- Sn2MoS2Se4 (P-3m1): DFT (r2SCAN) net magnetic moment μ 0.22 μB/atom
- orthorhombic In2Ca2I5Cl (Amm2, No. 38): evGW@r²SCAN calculated energy gap 4.89 eV
- MgAlGaSnAs4 (I-4): DFT-PBEsol calculated smallest direct gap 0.693 eV
- cubic PdSi2 (Fm-3m, No. 225): DFT (LDA) min. optical phonon freq. at Γ (imag. as negative) 251.8 1/cm